Computed values

MgCdZn2O4 in R3m was studied in MACE-MPA-0 (machine-learned potential) (remark: without LO-TO splitting), where its highest phonon wavenumber at q = 0 (without LO–TO splitting) equals 551 1/cm.

Within r2SCAN meta-GGA, HfPt2 in I4/mmm, tetragonal (remark: without LO-TO splitting) is found to have a highest phonon wavenumber at q = 0 (without LO–TO splitting) of 155 1/cm.

Within MS1, BeAg2TiS4 in I-42m, tetragonal is found to have a calculated direct band gap of 1.414 eV.

Mo2PtNi in Pmm2, orthorhombic was studied in BEEF-vdW, where its electronic DOS in a window of about ±0.2 eV centered on the Fermi energy equals 0.854 states/eV per atom and its mean Fermi speed equals 3.235 10⁵ m/s.